{"compound": "vanadium aluminum carbide V₂AlC", "space_group": "P6₃/mmc", "system": "Si diffusion by exchange with a vacancy, on Al's site, paired with a vacancy of Al", "method": "r²SCAN", "μ(Si) at the transition state [Bohr magnetons]": 0.0, "saddle-point relaxation volume [Å^3]": -2.9, "nearest silicon-aluminum distance at the transition state [angstrom]": 2.65, "nearest silicon-vanadium distance at the transition state [angstrom]": 2.66}